Calculated properties

Experimentally, ZnTe (cubic ZnS type, F-43m) has a bulk modulus of 51 GPa (mean cation polyhedral modulus, equals crystal's by symmetry). When ZnTe [R3m] is calculated with RPBE, the bulk modulus is 35 GPa.

We ran PET-OMat-S (machine-learned potential) on MnFe2Ni [P4mm] and found that its bulk modulus is 89 GPa.